First-principles data

compound	space group	system	theory	near-Fermi-level density of states (DOS, window half-width ≈ 0.2 eV) [states/eV per atom]
As₄Fe₄KSr	C2/m	[001] axis strained by +1%, remaining dimensions unchanged	DFT-PBE	0.880